Calculations on HgBeS2 in No. 160 with PET-OMat-S (machine-learned potential) yield a formation energy of -0.45 eV per atom.
With PBE, we obtain for VZrSi2 in No. 123 a formation energy of -0.24 eV per atom.
Calculations on HfSiC2 in No. 115 with vdW-DF-cx yield a formation energy of -0.01 eV per atom.
With LDA, we obtain for wurtzite CdS a formation energy of -0.68 eV per atom. When CdS (P63mc) is measured, the formation enthalpy is -161.9 kJ/mol (greenockite, 298.15 K).
Calculations on PbMg8Si3 in No. 221 with LDA yield a formation energy of -0.09 eV per atom.
With PET-OMAD-S (machine-learned potential), we obtain for RbAuTe in P63/mmc a formation energy of -0.61 eV per atom.
With r²SCAN+SOC, we obtain for RuTaNbC in No. 187 (remark: doubtful: it includes the strain energy of another functional's geometry) a formation energy of -0.46 eV per atom.
With PET-OMat-S (machine-learned potential), we obtain for NiCoGe2 in No. 123 a formation energy of -0.03 eV per atom.
With PET-OMAD-S (machine-learned potential), we obtain for MgGeN2 in No. 166 a formation energy of -0.52 eV per atom.
With PET-OMAD-S (machine-learned potential), we obtain for TlLiGe in No. 216 a formation energy of -0.10 eV per atom.
With PET-MAD-S 1.6 (machine-learned potential), we obtain for WZrN in No. 156 a formation energy of -0.67 eV per atom.
With PET-OMat-S (machine-learned potential), we obtain for ZrHfC2 in P-6m2 a formation energy of -0.76 eV per atom.
With PET-OMAD-S (machine-learned potential), we obtain for CuMgPdSn in F-43m a formation energy of -0.40 eV per atom.
Calculations on ordered Hf0.25Zr0.75C in No. 123 with r²SCAN yield a formation energy of -1.08 eV per atom.
Calculations on Pb2CdSTe2 in P-3m1 with PBEsol yield a formation energy of -0.39 eV per atom.
Calculations on NiCuAl in Imm2 with PBEsol yield a formation energy of -0.36 eV per atom.
Calculations on Mo2WTa in No. 35 with PBEsol yield a formation energy of -0.07 eV per atom.
With r²SCAN+D3(BJ)-ATM, we obtain for NbSiC2 in No. 156 a formation energy of -0.06 eV per atom.
With r²SCAN+rVV10, we obtain for KAsS2 in R-3m (remark: doubtful: it includes the strain energy of another functional's geometry) a formation energy of -0.68 eV per atom.
Calculations on Ag2CuIn in I-4m2 with PET-MAD-S 1.6 (machine-learned potential) yield a formation energy of 0.04 eV per atom.
With PBEsol, we obtain for PdNa2H2 in No. 139 a formation energy of -0.26 eV per atom.
Calculations on W2TaN3 in No. 187 with PET-MAD-S 1.6 (machine-learned potential) yield a formation energy of -0.54 eV per atom.
Calculations on SnAg2Y in No. 225 with optB88-vdW yield a formation energy of -0.34 eV per atom.
With PBEsol, we obtain for TiLi2Al in Fm-3m a formation energy of 0.09 eV per atom.